When Li6O(AsO4)Cl (space group F-43m) (ion: Li, by: vacancy, directions: 3) is calculated with a search for hops corrected in HSE06 (with a learned potential, which alone relaxed some or all structures), the Li vacancy migration barrier for 3D diffusion (HSE06) is 0.29 eV.